GaTi8N4 [I4/m] | r2SCAN meta-GGA | unscreened Drude plasma energy: 2.69 eV | minimum unscreened plasma energy over polarizations: 1.93 eV | first (lowest) plasmon energy: 14.87 eV | solar-weighted absorptance of an optically thick sample: 45 % | fraction of daylight transmitted by a 10-nm-thick film: 26 % | width of the energy range where the principal components of Re ε differ in sign: 0.00 eV
Zr5Sb3O [P6_3/mcm] | r2SCAN meta-GGA | unscreened Drude plasma energy: 2.44 eV | minimum unscreened plasma energy over polarizations: 1.81 eV | first (lowest) plasmon energy: 17.21 eV | quasi-static Q_LSPR (−ε_1/ε_2) at 633 nm: 0.23 | solar-weighted absorptance of an optically thick sample: 43 % | fraction of daylight transmitted by a 10-nm-thick film: 30 %
Y2Pt3Si2 [Pbam] | r2SCAN meta-GGA | unscreened Drude plasma energy: 2.40 eV | minimum unscreened plasma energy over polarizations: 1.92 eV | first (lowest) plasmon energy: 15.64 eV | solar-weighted absorptance of an optically thick sample: 52 % | fraction of daylight transmitted by a 10-nm-thick film: 22 % | width of the energy range where the principal components of Re ε differ in sign: 0.02 eV
Zr6CN [P-31c] | r2SCAN meta-GGA | unscreened Drude plasma energy: 2.38 eV | first (lowest) plasmon energy: 16.87 eV | solar-weighted absorptance of an optically thick sample: 46 % | fraction of daylight transmitted by a 10-nm-thick film: 24 % | width of the energy range where the principal components of Re ε differ in sign: 0.00 eV | average interband contribution to Im(ε) in the 800–2500 nm range: 34
MgAg5Sb [P4/mmm] | r2SCAN meta-GGA | unscreened Drude plasma energy: 6.93 eV | minimum unscreened plasma energy over polarizations: 6.70 eV | first (lowest) plasmon energy: 8.25 eV | quasi-static Q_LSPR (−ε_1/ε_2) at 633 nm: 1.6 | solar-weighted absorptance of an optically thick sample: 21 % | fraction of daylight transmitted by a 10-nm-thick film: 34 %
La2MgIr2 [Immm] | r2SCAN meta-GGA | unscreened Drude plasma energy: 3.93 eV | minimum unscreened plasma energy over polarizations: 3.69 eV | first (lowest) plasmon energy: 11.75 eV | solar-weighted absorptance of an optically thick sample: 48 % | fraction of daylight transmitted by a 10-nm-thick film: 29 % | width of the energy range where the principal components of Re ε differ in sign: 0.00 eV
La3Rh7As4 [C2/m] | r2SCAN meta-GGA | unscreened Drude plasma energy: 2.39 eV | minimum unscreened plasma energy over polarizations: 2.19 eV | first (lowest) plasmon energy: 14.57 eV | solar-weighted absorptance of an optically thick sample: 47 % | fraction of daylight transmitted by a 10-nm-thick film: 25 % | width of the energy range where the principal components of Re ε differ in sign: 0.00 eV
Sr2MgRh4Ge3 [P-4m2] | r2SCAN meta-GGA | unscreened Drude plasma energy: 3.76 eV | minimum unscreened plasma energy over polarizations: 3.60 eV | first (lowest) plasmon energy: 14.02 eV | quasi-static Q_LSPR (−ε_1/ε_2) at 633 nm: 0.20 | solar-weighted absorptance of an optically thick sample: 41 % | fraction of daylight transmitted by a 10-nm-thick film: 29 %
VFeZn2 [I4/mmm] | r2SCAN meta-GGA | unscreened Drude plasma energy: 3.65 eV | minimum unscreened plasma energy over polarizations: 3.06 eV | first (lowest) plasmon energy: 15.09 eV | solar-weighted absorptance of an optically thick sample: 44 % | fraction of daylight transmitted by a 10-nm-thick film: 22 % | width of the energy range where the principal components of Re ε differ in sign: 0.00 eV
Sn6SbAs2Te3 [C2/m] | r2SCAN+rVV10 | unscreened Drude plasma energy: 5.54 eV | minimum unscreened plasma energy over polarizations: 5.08 eV | first (lowest) plasmon energy: 15.32 eV | quasi-static Q_LSPR (−ε_1/ε_2) at 633 nm: 0.62 | solar-weighted absorptance of an optically thick sample: 28 % | fraction of daylight transmitted by a 10-nm-thick film: 12 %
V2Ni3Ga [Cmmm] | r2SCAN meta-GGA | unscreened Drude plasma energy: 3.87 eV | minimum unscreened plasma energy over polarizations: 2.80 eV | first (lowest) plasmon energy: 15.88 eV | solar-weighted absorptance of an optically thick sample: 42 % | fraction of daylight transmitted by a 10-nm-thick film: 16 % | width of the energy range where the principal components of Re ε differ in sign: 0.00 eV
RhIrCuSi [F-43m] | r2SCAN meta-GGA | unscreened Drude plasma energy: 5.86 eV | first (lowest) plasmon energy: 20.65 eV | quasi-static Q_LSPR (−ε_1/ε_2) at 633 nm: 0.03 | solar-weighted absorptance of an optically thick sample: 42 % | fraction of daylight transmitted by a 10-nm-thick film: 25 % | average interband contribution to Im(ε) in the 800–2500 nm range: 20